Simulation summary

crystal & symmetry & theory & λ at the reflectance dip [nm] & reflectance at the dip [%] \\
\hline
Ga4ZnIr3Y2 & P-4m2 & DFT-r2SCAN & 520 & 49 \\